Simulation summary

formula, case, functional, remark, nuclear quadrupole coupling constant C_Q of ¹⁷O [MHz], electric field gradient asymmetry parameter
amorphous InGaZnO₄ cooled from the melt at 3 K/ps, "O atom (bonded to 4 In at 2.15 to 2.35 Å), defect-free, quenched sample 5", DFT-r2SCAN, such values missed their lab check; a learned potential made the glass, 2.99, 0.35